Calculated properties

| crystal | theory | remark | shortest bond from adsorbate I to surface Mo [Å] | longest I-Si bond length within the adsorbate [Å] |
|---|---|---|---|---|
| SiI3/Mo(321) | rev-vdW-DF2 | some starts fell apart, so it may be short-lived | 2.82 | 2.86 |